When Be2GeSiN4 (I-42m) (temperature: 300) is calculated with Boltzmann equation in PET-MAD, on a structure that the potential relaxed and DFT didn't, the directionally averaged lattice contribution to the thermal conductivity at 300 K (MLFF + BTE) is 88.21 W/(m K), the lattice thermal conductivity along the most conductive direction at 300 K from the Boltzmann transport equation with a machine-learned potential is 99.33 W/(m K), the lowest principal lattice thermal conductivity (LTC) at 300 K from a phonon BTE calculation with a machine learning potential (MLP) is 65.97 W/(m K), the ratio of largest to smallest principal lattice thermal conductivity at 300 K from the phonon Boltzmann equation with a machine-learnt potential is 1.51, the mean phonon thermal conductivity κph at 300 K for isotopically pure material (Boltzmann transport, machine-learned force field) is 104.75 W/(m K) and the average phonon linewidth-to-frequency ratio at 300 K from the Boltzmann transport equation with a machine-learned interatomic potential is 0.22 %. When AgAlBe2O4 (P-3m1, #164) (temperature: 300) is calculated with Boltzmann equation in PET-MAD, on a structure that the potential relaxed and DFT didn't, the directionally averaged lattice contribution to the thermal conductivity at 300 K (MLFF + BTE) is 65.51 W/(m K), the lattice thermal conductivity along the most conductive direction at 300 K from the Boltzmann transport equation with a machine-learned potential is 87.11 W/(m K), the lowest principal lattice thermal conductivity (LTC) at 300 K from a phonon BTE calculation with a machine learning potential (MLP) is 22.31 W/(m K), the ratio of largest to smallest principal lattice thermal conductivity at 300 K from the phonon Boltzmann equation with a machine-learnt potential is 3.90, the mean phonon thermal conductivity κph at 300 K for isotopically pure material (Boltzmann transport, machine-learned force field) is 67.70 W/(m K) and the average phonon linewidth-to-frequency ratio at 300 K from the Boltzmann transport equation with a machine-learned interatomic potential is 0.50 %. We ran Boltzmann equation in PET-MAD, on a structure that the potential relaxed and DFT didn't on NaTaTe2 (P6_3/mmc, #194) (temperature: 300) and found that its directionally averaged lattice contribution to the thermal conductivity at 300 K (MLFF + BTE) is 4.39 W/(m K), its lattice thermal conductivity along the most conductive direction at 300 K from the Boltzmann transport equation with a machine-learned potential is 5.66 W/(m K), its lowest principal lattice thermal conductivity (LTC) at 300 K from a phonon BTE calculation with a machine learning potential (MLP) is 1.85 W/(m K), its ratio of largest to smallest principal lattice thermal conductivity at 300 K from the phonon Boltzmann equation with a machine-learnt potential is 3.07, its mean phonon thermal conductivity κph at 300 K for isotopically pure material (Boltzmann transport, machine-learned force field) is 4.43 W/(m K) and its average phonon linewidth-to-frequency ratio at 300 K from the Boltzmann transport equation with a machine-learned interatomic potential is 1.50 %. We ran Boltzmann equation in PET-MAD, on a structure that the potential relaxed and DFT didn't on CsO4ScZn2 (P6_3/mmc, #194) (temperature: 300) and found that its directionally averaged lattice contribution to the thermal conductivity at 300 K (MLFF + BTE) is 8.84 W/(m K), its lattice thermal conductivity along the most conductive direction at 300 K from the Boltzmann transport equation with a machine-learned potential is 9.29 W/(m K), its lowest principal lattice thermal conductivity (LTC) at 300 K from a phonon BTE calculation with a machine learning potential (MLP) is 7.93 W/(m K), its ratio of largest to smallest principal lattice thermal conductivity at 300 K from the phonon Boltzmann equation with a machine-learnt potential is 1.17, its mean phonon thermal conductivity κph at 300 K for isotopically pure material (Boltzmann transport, machine-learned force field) is 8.94 W/(m K) and its average phonon linewidth-to-frequency ratio at 300 K from the Boltzmann transport equation with a machine-learned interatomic potential is 2.54 %.